Pu₂O₂S (P3̄m1, No. 164) / r2SCAN meta-GGA / bulk modulus B: 104 GPa
rhombohedral Cr₂S₃ / r2SCAN meta-GGA / atomic volume: 17.2 Å3/atom
La4AuTe3 (Cmmm) / r2SCAN+rVV10 (remark: the magnetic order is undecided) / highest magnetic moment on any atom: 0.06 μ_B / J_s: 0.03 T / absolute spin polarisation at the Fermi level: 21 % / energy of the lowest non-ferromagnetic order relative to the ferromagnetic state: 1 meV per magnetic atom
Mn5Co6Ge (P-3m1), (11-21) surface / r2SCAN meta-GGA / E_surf: 2.39 J m⁻²